Simulation summary

Formula  Case  Method  Remark  Result
amorphous SiO2 with 4.1 OH per nm²  reaction O-H* + MoCl5 → O-MoCl4* + HCl at a full inhibitor layer of benzotriazole (bound by benzotriazole + OH* → C6H4N3* + H2O; 2.1 per nm²), less one molecule per cell,, 1.45 nm² cell, gas at 10 Pa  transition-state theory on optB88-vdW//r2SCAN+rVV10  not checked against measurements; one patch of a glass that a learned potential made; the reference layer relaxed to a lower form; the slab has a lower form; with estimated vibrations  lg(r_net / s⁻¹) per site, competing pathways excluded, T = 250 °C 2.3; lg(r_net / s⁻¹) per site, competing pathways excluded, T = 400 °C 1.5; lg(r_net / s⁻¹) per site, competing pathways excluded, T = 550 °C 1.1
amorphous Si3N4 with 4.3 NH2 and 4.3 NH per nm²  reaction N-H* + MoO2(acac)2 → N-MoO2(acac)* + Hacac (MoO2(acac)2 = bis(acetylacetonato)dioxomolybdenum) at a full inhibitor layer of acetic acid (bound by AcOH + NH2* → C2H3O2* + NH3; 4.3 per nm²), 1.16 nm² cell, gas at 10 Pa  transition-state theory on r2SCAN+rVV10  not checked against measurements; an unconfirmed saddle; its edge-sharing tetrahedra may be unusually reactive; one patch of a glass that a learned potential made; the slab has a lower form; with estimated vibrations  lg(r_net / s⁻¹) per site, competing pathways excluded, T = 150 °C -14.9; lg(r_net / s⁻¹) per site, competing pathways excluded, T = 250 °C -12.9; lg(r_net / s⁻¹) per site, competing pathways excluded, T = 350 °C -11.5